First-principles data

[r2SCAN+rVV10] Fm-3m TiC(100) on P-1 In4Sn3O12(01-1): smallest cross-interface atomic separation = 1.41 Å, interfacial dipole energy = -0.35 eV
[r2SCAN+rVV10] Pd(111) bonded to ZnTiO3(10−14) (ilmenite structure): interfacial spacing d = 1.47 Å
[r2SCAN with HSE06 band edges] crystalline Mo3YN4/amorphous ZrO2 stack, with 2 interfacial O atoms per nm² (remark: a learned potential made the glass; doubtful): Schottky barrier to the valence band = 3.66 eV
[DFT (r2SCAN)] Sm on a β-Ga2O3(-201) substrate: interfacial energy = -5.99 J m-2
[r2SCAN+rVV10] Pb(111) bonded to Si-terminated W5Si3(110) (W5Si3 structure): work of separation W_sep = 1.17 J m-2, work of adhesion (lesser of the work of separation and twice the metal surface energy) = 0.93 J m-2, wetting angle = 0 degrees, interfacial spacing d = 2.15 Å
[r2SCAN+rVV10] Zn(0001) bonded to B-terminated HfB2(0001) (aluminium diboride structure): work of separation W_sep = 2.43 J m-2, work of adhesion (lesser of the work of separation and twice the metal surface energy) = 1.15 J m-2, wetting angle = 0 degrees, interfacial spacing d = 2.05 Å
[r2SCAN+rVV10] 2L-CrPSe3 (remark: this method failed a lab check: work of separation): ideal work of separation = 0.308 J m-2
[r2SCAN with HSE06 band edges] Gd5Si3 on a Si(100) substrate, with Pt segregated at the interface (remark: this method failed its lab check; 4f levels left out): Schottky barrier to the conduction band = 0.35 eV, Schottky barrier to the valence band = 0.77 eV